Simulation summary

Crystal & System & Functional & Remark & Zn 2p3/2 binding energy shift relative to the substrate peak [eV] & Zn 2p3/2 core-level shift excluding final-state screening, relative to the same line of the substrate [eV] \\
\hline
hydroxylated wz-ZnO(0001) (5.6 μ-OH nm⁻²) & surface Zn atom (bonded to 3 O, and to C of the adsorbate; 1.2 Å below the adsorbate-free surface's top heavy atom) beside intact adsorbed acetylacetone (enol), θ = 0.92 nm⁻² & r²SCAN ΔSCF on r²SCAN+rVV10 geometries & the slab has an unscreened polarization field; the slab's own field lowers the top's lines by roughly 0.2 eV against the substrate's; at best metastable, as a reacted form is lower; a bond of the surface opens & 0.28 & 0.50 \\